First-principles data

| crystal | symmetry | method | result |
|---|---|---|---|
| NpAg2Cs2Se4 | C2/m, No. 12 | r²SCAN+rVV10 shifted to the HSE06 gap | refractive index (589 nm, nearly ⊥ ab plane) 2.49; principal refractive index at 589 nm approximately along b* 2.82; refractive index at 589 nm for light polarized at 7° to a 3.03 |
| TiB | Pnma, No. 62 | DFT-r2SCAN | orbital-resolved DOS at E_F for Ti 3d (eV⁻¹ per Ti atom) 0.81; orbital-resolved DOS at E_F for B 2p (eV⁻¹ per B atom) 0.068 |
| PbKPS4 | P21/m, No. 11 | r²SCAN+rVV10 | 3p-projected electron count per K site in the occupied bands 6.0; occupied K 3p band center relative to the valence band maximum -12.92 eV; 6s-projected electron count per Pb site in the occupied bands 2.0; occupied Pb 6s band center relative to the valence band maximum -6.42 eV; 6p-projected electron count per Pb site in the occupied bands 1.4; 3p-projected electron count per P site in the occupied bands 2.8 |
| Au3K2RbAs2 | R-3m, No. 166 | r²SCAN+rVV10 | enthalpy of formation -0.6 eV per atom |